DFT results

monoclinic CoGe (C2/m)
functional: LAK
remark: not checked against measurements
G/A (ballistic) across (111): 0.798 ×10¹⁵ S/m²
ballistic conductance per area, mean over all planes: 0.619 ×10¹⁵ S/m²

TiRuP (P-62m)
functional: TASK
remark: not checked against measurements; the lattice has imaginary phonons at 295 K in one or more functionals
G/A (ballistic) across (0001): 0.721 ×10¹⁵ S/m²
G/A (ballistic) across (101̄0): 0.318 ×10¹⁵ S/m²
G/A (ballistic) across (112̄0): 0.316 ×10¹⁵ S/m²
G/A (ballistic) across (101̄1): 0.637 ×10¹⁵ S/m²
ballistic conductance per area, mean over all planes: 0.490 ×10¹⁵ S/m²